First-principles data

orthorhombic FeCoPtNi (Pmm2, no. 25), [010] axis strained by +1.6%, remaining dimensions unchanged by GGA-PBE -> theoretical band gap 0.0 eV
CrTaO4 (I41md), +3% biaxial strain in the (001) plane by GGA-PBEsol -> lattice constant a 6.774 Å, lattice constant c 5.848 Å, density 7.350 g/cm³, mean distance to the nearest neighbour 1.954 Å, shortest distance from Cr to its first shell of neighbours 1.973 Å, longest distance from Cr to its first shell of neighbours 2.033 Å
monoclinic HfWN₂ (C2/m, no. 12) by GGA-PBEsol -> theoretical band gap 0.0 eV
GaAlNAs (Pmm2) by GGA-PBE -> density of states within about 0.2 eV of the Fermi level 0.150 states/eV per atom, mean Fermi velocity 4.506 10⁵ m/s, shear modulus (Hill average) 49.92 GPa, Young's modulus (Hill average) 128.2 GPa, Poisson's ratio (Hill average) 0.284, Vickers hardness (empirical estimate) 7.538 GPa
Sc2AlBN4 (Cm) by GGA-PBEsol -> formation energy -1.2 eV/atom
MnNiTi2O6 (R3), +1.12% shear strain between [11-20] and [0001] by PBEsol+U -> largest spin moment on one atom 4.487 μB
hexagonal TaNb₂CN₂ (P-6m2, no. 187) by MACE-MPA-0 (machine-learned potential) -> lowest optical phonon at the zone centre (negative if imaginary) 96.27 cm⁻¹
CuAu-type InGaP₂ by MACE-MPA-0 (machine-learned potential) -> elastic constant C44 45.60 GPa, Poisson's ratio (Hill average) 0.291, Vickers hardness (empirical estimate) 5.469 GPa, longitudinal speed of sound in a polycrystal 5.341 km/s, transverse speed of sound in a polycrystal 2.901 km/s, elastic Debye temperature 335.1 K